Computed values

crystal, space group, case, functional, remark, result, observed
Cd2OS, I-42d, "P substituting for S, 25% P", r2SCAN meta-GGA, -, lattice constant a 5.564 Å; lattice constant c 10.61 Å; mean distance from the doped site to its 4 nearest neighbours 2.532 Å; change in volume per atom 0.320 %, -
In2 Mn1 Ni1 O6, P2₁/c, "(010) surface, 5.3 Å film", HSEsol, doubtful: the result may have an error that comes from the set-up or the analysis, largest spin moment on one atom 2.700 μB, -
Ni1 Pt3 Ta1, C2/c, -, DFT (PBEsol), -, volume 14.5 Å³ per atom, -
Al1 Si2 Zr2, C2/c, "(010) surface, 7.8 Å film", HSE06 hybrid DFT, -, calculated band gap 0.00 eV, -
EuH₂ (europium dihydride), Pnma, "(010) surface, 7.3 Å film", DFT (PBEsol), -, electron affinity 1.81 eV, -
Sc8 Se1 Si4 Te3, R3̄m, -, r²SCAN+SOC, doubtful: it includes the strain energy of another functional's geometry, energy of mixing from Sc2SiTe and Sc2SiSe in the R-3m structure 12.47 meV/atom, -
Ge1 Li2 Mg1 Te4, I4̄, "neutral Ge vacancy (VGe), 32-atom cell", HSE06 hybrid DFT, -, calculated widest gap near the Fermi level 1.120 eV; calculated gap between filled and empty levels 1.120 eV, -
Se, P212121, "neutral Se vacancy (site 4 of 4), 32-atom cell, from the pure elements", HSE06+D3(BJ), doubtful: it includes the strain energy of another functional's geometry, formation energy 0.28 eV, -
ZrSe2, P63mc, -, r²SCAN+D3(BJ), -, lattice constant a 3.793 Å; lattice constant c 12.49 Å, -
Hg1 S2 Se2 Zn3, P3m1, -, HSE06 hybrid DFT, -, calculated widest gap near the Fermi level 1.086 eV; calculated gap between filled and empty levels 1.086 eV, -
TaPtCuZn, F-43m, "Fe substituting for Pt, 1 in 8", HSE06 hybrid DFT, -, substitution energy 3.43 eV, -
ScCu5Sn2, P4/mmm, "Nb substituting for Sc, 1 in 4", SevenNet-l3i5 (machine-learned potential), -, substitution energy 1.62 eV, -
GeS2, I-42d, "Nb substituting for Ge, 1 in 10", evGW@r²SCAN, doubtful, calculated widest gap near the Fermi level 1.930 eV, "undoped GeS2 (amorphous, glass): optical gap = 3.2 eV (approximate)"
Al2 Ni3 Pt3, Fmmm, -, DFT (PBEsol), -, density of states within about 0.4 eV of the Fermi level 0.815 states/eV per atom; spin polarisation near the Fermi level -17.81 %; shear modulus (Hill average) 100.1 GPa; Young's modulus (Hill average) 261.6 GPa; largest spin moment on one atom 0.348 μB; Poisson's ratio (Hill average) 0.306, -
CaTi2O4, Cmcm, "Fe substituting for Ca, 1 in 6", DFT (PBEsol), -, density of states within about 0.4 eV of the Fermi level 0.467 states/eV per atom; spin polarisation near the Fermi level -15.15 %; net spin moment of the cell 3.121 μB; largest spin moment on one atom 3.123 μB, -
Cu2GaBSeS3, Cc, -, PET-MAD-S 1.6 (machine-learned potential), -, bulk modulus 83 GPa, -
Pt2 Se1 Te1, P6̄m2, -, HSE06 hybrid DFT, -, calculated band gap 0.00 eV, -
Pb2CdSeTe2, Imm2, "(100) surface, 8.7 Å film", HSE06 hybrid DFT, doubtful: it includes the strain energy of another functional's geometry, surface energy 0.22 J/m², -
Cu2 Mn2 Rb2 S3 Te1, C2, -, HLE17, not the ground state, magnetic moment 1.00 μB per atom, -
Mo1 Zn3, Pm3̄m, "(111) surface, 8.8 Å film", MS1, -, density of states within about 0.2 eV of the Fermi level 0.610 states/eV per atom, -
B1 Pt2 Yb1, P6₂22, "neutral B vacancy (VB), 36-atom cell", r2SCAN meta-GGA, "doubtful: the average over energy may be far from the value at the Fermi level itself, and can even change the other way", density of states within about 0.4 eV of the Fermi level 3.927 states/eV per atom, -
Mn2Fe2Co, R3m, "(11-20) surface, 4.8 Å film", HSE06 hybrid DFT, -, density of states within about 0.2 eV of the Fermi level 0.290 states/eV per atom; spin polarisation near the Fermi level 4.41 %; largest spin moment on one atom 3.953 μB, -
Ga1 Mg1 Pd1, I4mm, -, WC, -, density of states within about 0.2 eV of the Fermi level 0.282 states/eV per atom; mean Fermi velocity 8.778 10⁵ m/s, -
Hf1 P4 Zr3, P3m1, -, r2SCAN meta-GGA, -, lattice constant a 3.697 Å; lattice constant c 12.52 Å, -
K1 Rh1 Te2, R3m, "Pt substituting for Rh (PtRh), 1 in 7", DFT (PBEsol), -, substitution energy 0.52 eV, -
Al2 As2 In1 Sb1, I4̄m2, -, r²SCAN+D4+SOC, -, electron effective mass 0.12 electron masses, -
alpha-iron(II) sulphate, -, "neutral O vacancy (VO) (2-fold site), 36-atom cell", r²SCAN+rVV10, -, net spin moment of the cell 24 μB; largest spin moment on one atom 3.551 μB, -
Al2 Au1 Ga1 La1, Imm2, "(100) surface, 4.3 Å film", r2SCAN meta-GGA, -, calculated band gap 0.00 eV, -
Mg2 S7 Se1 Zn6, Cm, "Cu substituting for Zn (CuZn) (site 1 of 6), 1 in 12", SevenNet-l3i5 (machine-learned potential), -, substitution energy 1.41 eV, -
I1 O2 Pb1 Sb1, -, "(110) slab, about 11 Å thick (on the ordered crystal's own axes), with Cl for the outermost I", DFT-LDA, -, calculated band gap 2.37 eV, -
Al1 Nb3 Ru4, P4/mmm, "(110) surface, 10.8 Å film", PET-MAD-S 1.6 (machine-learned potential), -, surface energy 2.25 J/m², -
Nb4 V1 W3, Cmmm, -, DFT (PBEsol), -, longitudinal speed of sound in a polycrystal 4.964 km/s; transverse speed of sound in a polycrystal 2.161 km/s; elastic Debye temperature 287.5 K, -